Computed values

triclinic GeSi (P-1), neutral germanium vacancy (next to 2 Ge and 2 Si), 32-atom cell, Si-rich; MACE-MPA-0 (machine-learned potential); ΔEf: 2.36 eV
rhombohedral C₂HfN₂Ti₃ (R-3m), neutral hafnium-on-titanium antisite (next to 3 C and 3 N), 32-atom cell, from the pure elements; SevenNet-0 (machine-learned potential); ΔEf: -0.09 eV
tetragonal Ru₃Si₂Ta (P4/mmm), neutral tantalum-on-ruthenium antisite (14-fold site), 24-atom cell, from the pure elements; DFT-PBEsol; ΔEf: 1.71 eV
Zr3TaSi2 (Fmm2), neutral Si vacancy, 36-atom cell, from the pure elements; r2SCAN+D3(BJ)-ATM; ΔEf: 4.04 eV
trigonal BiIrY (P31m), neutral iridium vacancy (next to 3 Bi and 6 Y), 27-atom cell, from the pure elements; r2SCAN+D3(BJ); ΔEf: 0.48 eV
CaCo3B2 (P6/mmm), neutral C interstitial, 36-atom cell, from the pure elements; PET-OMat-S (machine-learned potential); ΔEf: 1.71 eV
Ca2VMnO7 (Cm), neutral O vacancy (site 3 of 5), 33-atom cell, from the pure elements; optB88-vdW (remark: doubtful: it includes the strain energy of another functional's geometry); ΔEf: 2.87 eV
cubic Cr₂MnTi (F-43m), neutral manganese-on-chromium antisite (next to 4 Cr and 4 Mn), 32-atom cell, from the pure elements; AM05 (remark: doubtful: it includes the strain energy of another functional's geometry); ΔEf: -0.06 eV
triclinic Au₄InSi (P-1), neutral gold vacancy (site 4 of 4), 36-atom cell, from the pure elements; DFT-PBEsol; ΔEf: 0.52 eV
trigonal B₆Nb₂Sc (P-31m), neutral scandium vacancy, 54-atom cell, from the pure elements; OFR2 (remark: doubtful: it includes the strain energy of another functional's geometry); ΔEf: 3.49 eV
orthorhombic AlN₂Sc (Pmm2), neutral aluminum vacancy (site 1 of 3), 48-atom cell, from the pure elements; DFT-HSE06 (remark: doubtful: it includes the strain energy of another functional's geometry); ΔEf: 9.04 eV
cubic CoSbZn (F-43m), neutral cobalt vacancy, 24-atom cell, from the pure elements; DFT-r2SCAN; ΔEf: -0.14 eV
tetragonal PtRhScY (P4mm), neutral platinum-on-rhodium antisite, 32-atom cell, from the pure elements; PET-OMat-S (machine-learned potential); ΔEf: -0.60 eV
tetragonal CSi₉ (I-4), neutral hydrogen in an interstitial position, 30-atom cell, Si-rich; DFT-r2SCAN; ΔEf: 1.71 eV
Ruddlesden-Popper Mn₂O₇Sr₃, neutral oxygen vacancy (site 3 of 3), 48-atom cell, from the pure elements; BEEF-vdW (remark: not the ground state; doubtful: it includes the strain energy of another functional's geometry); ΔEf: 1.96 eV
Hf3ZrRu4 (Pmmm), neutral Hf vacancy (site 1 of 2), 32-atom cell, from the pure elements; DFT-HSE06 (remark: doubtful: it includes the strain energy of another functional's geometry); ΔEf: 4.63 eV